DFT results

a-SiO2 with an OH site density of 4.1 sites/nm², reaction Ru(acac)2(CO)2 → Ru(acac)2(CO)* + CO (Ru(acac)2(CO)2 = bis(acetylacetonato)dicarbonylruthenium) at a full inhibitor layer of acetic acid (bound by AcOH + OH* → C2H3O2* + H2O; 3.4 per nm²), less one molecule per cell,, 1.45 nm² of surface per supercell by r2SCAN+rVV10 (remark: one patch of a glass that a learned potential made; the slab has a lower form) -> r‡(Ru–O) for the reacting atoms 3.02 angstrom, r‡(Ru–C) for the reacting atoms 3.00 angstrom
a-TiO2 with an OH site density of 4.1 sites/nm², reaction Ru(tmm)(CO)3 → Ru(tmm)(CO)2* + CO (Ru(tmm)(CO)3 = tricarbonyl(trimethylenemethane)ruthenium) at a full inhibitor layer of (dimethylamino)trimethylsilane (bound by SiMe3(NMe2) + H* → SiC3H9* + C2H7N; 3.4 per nm²), less one molecule per cell,, 1.46 nm² of surface per supercell by r2SCAN+rVV10 (remark: one patch of a glass that a learned potential made) -> r‡(Ru–O) for the reacting atoms 2.75 angstrom, r‡(Ru–C) for the reacting atoms 2.60 angstrom
bare (0001) face of ruthenium, reaction [C4H7O]* + Ru(dmbd)(CO)3 → [C4H7O]Ru(dmbd)(CO)2* + CO (Ru(dmbd)(CO)3 = tricarbonyl(2,3-dimethylbutadiene)ruthenium) at a full inhibitor layer of butanal (bound by butanal → C4H7O* + ½ H2; 3.8 per nm²), less one molecule per cell,, 1.57 nm² of surface per supercell by r2SCAN+rVV10 (remark: a spectator ligand has slipped on or left its metal) -> r‡(Ru–O) for the reacting atoms 2.19 angstrom, r‡(Ru–C) for the reacting atoms 2.99 angstrom
a-Ta2O5 with an OH site density of 4.7 sites/nm², reaction Ru(tmm)(CO)3 → Ru(tmm)(CO)2* + CO (Ru(tmm)(CO)3 = tricarbonyl(trimethylenemethane)ruthenium) at a full inhibitor layer of acetylacetone (enol) (bound by Hacac + OH* → C5H7O2* + H2O; 3.1 per nm²), 1.27 nm² of surface per supercell by r2SCAN+rVV10 (remark: an unconfirmed saddle; one patch of a glass that a learned potential made; the slab has a lower form) -> r‡(Ru–O) for the reacting atoms 3.60 angstrom, r‡(Ru–C) for the reacting atoms 2.89 angstrom